Simulation summary

- c-Si, Au_Si–F_i, charge -1, spin 1/2, about Cs symmetry, nucleus: Si with 4 Si at 2.34 to 2.37 Å, 5.93 Å from the atom with the most spin, mean of 2 alike: PBEsol on HSE06 geometries (remark: a mean over unlike nuclei or directions; sensitive to the k-mesh) spin density integrated over the atom's Voronoi cell 0.028 electrons